First-principles data

We ran PBEsol + spin-orbit coupling on kotulskite (palladium monotelluride) (space group P6₃/mmc, hexagonal) and found that its highest phonon energy ħω_max is 24 meV. We ran r²SCAN + spin-orbit coupling on p-type carriers in ZnAlON (space group Pmc2₁, orthorhombic) and found that its Seebeck coefficient at 600 K and a carrier concentration of 1e+18 cm⁻³ is 698 μV K⁻¹, its Seebeck coefficient at 600 K and a carrier concentration of 1e+19 cm⁻³ is 500 μV K⁻¹, its Seebeck coefficient at 600 K and a carrier concentration of 1e+20 cm⁻³ is 308 μV K⁻¹ and its Seebeck coefficient at 600 K and a carrier concentration of 1e+21 cm⁻³ is 137 μV K⁻¹.